Simulation summary

| Crystal | Space group | Method | Minimum Nb–S interatomic distance [Å] | Minimum Nb–Cl interatomic distance [Å] | Minimum Nb–I interatomic distance [Å] |
|---|---|---|---|---|---|
| Nb3SICl6 | P3m1 | r2SCAN+rVV10 | 2.40 | 2.41 | 2.95 |